compound; symmetry; method; r2SCAN saturation magnetization μ_0M_s [T]
Ba5Mn2Te2F10; R-3m; DFT (r2SCAN); 0.00
TaCo3Ir; Cmmm; DFT (r2SCAN); 0.73
K2LiCrBr6; P-3m1; DFT (r2SCAN); 0.00
Ba3MnSe5; P63/m; DFT (r2SCAN); 0.00
BaMgMnBi2; P3m1; DFT (r2SCAN); 0.00